formula & symmetry & system & functional & remark & result \\
\hline
Hf2ZrVMn2Si4 & Cm & - & r2SCAN & - & E_f -0.6 eV per atom \\
Ni5GaSe2 (nickel gallium selenide) & I4/mmm & 2D sheet, number of layers: 1 & r²SCAN+rVV10 & - & E_f -0.3 eV per atom \\
NaSrBi intermetallic & P-62m & (10-10) surface plane, slab thickness = 21.6 Å & sX-LDA & - & CBM depth below vacuum 2.8 eV \\
LaFeCoB2 & I-4m2 & - & r²SCAN+rVV10 & - & E_f -0.3 eV per atom \\
FeSi2 (iron disilicide) & Cmce & substitutional bromine impurity at the iron site (BrFe) (site 1 of 2), Br doping level: 6.25% & PBEsol+SOC & doubtful: the moment doesn't fit the electron count, so bands are partly filled on this k-mesh & M_tot per cell 0.855 Bohr magnetons; largest atomic spin magnetic moment 0.264 Bohr magnetons; maximum absolute site-resolved orbital moment m_orb 0.005 Bohr magnetons \\
Ta3Nb2Ge (tantalum niobium germanide) & Cmmm & - & PET-OMat-S (machine-learned potential) & - & polycrystalline shear modulus in the Voigt-Reuss-Hill approximation 53.67 GPa; Young's modulus E in the Hill approximation 146.1 GPa; maximum zone-centre vibrational frequency of the computational cell 213.5 cm⁻¹; E_mix (ref. Nb5Ge and Ta5Ge, both Cmmm) 0.783 meV atom⁻¹; Poisson's ratio (Hill) 0.361; longitudinal wave velocity of the polycrystalline aggregate 4.439 km s⁻¹ \\
AuAg3In8 intermetallic & Pm-3m & - & optB88-vdW & doubtful: it includes the strain energy of another functional's geometry & E_f 0.0 eV per atom \\
YAsO & Imm2 & (100) surface plane, slab thickness = 9.8 Å & r2SCAN & doubtful: the cell's symmetry or starting geometry may have kept it from a lower structure & vacuum work function 3.9 eV \\
PdF4 (palladium tetrafluoride) & Cmce & 2D sheet, 3 ML & HSE06+D3(BJ) & doubtful & calculated bandgap energy 0.9 eV \\
CaGa4O7 (calcium gallium oxide) & C2/c & substitutional carbon impurity at the oxygen site (CO) (site 1 of 4), site fraction 1/14 & HSE06 & - & lattice parameter a 13.60 Å; unit cell dimension b 9.113 Å; lattice parameter c 5.600 Å; average bond length at the dopant site (2 nearest neighbors) 1.937 Å; change in cell volume per atom 2.442 % \\
Na2AcBiSe4 (sodium actinium bismuth selenide) & P2/m & neutral bismuth on the actinium site (BiAc), cell size N_atoms = 32 & HSE06 & - & calculated widest DOS gap near the Fermi level EF 2.009 eV; calculated energy gap between occupied and unoccupied states 2.009 eV \\
Co3Ni2Si5 & P4/mmm & (110) surface, 3.9 Å film & HSE06 & doubtful & density of states within about 0.2 eV of the Fermi energy 0.321 states/eV per atom \\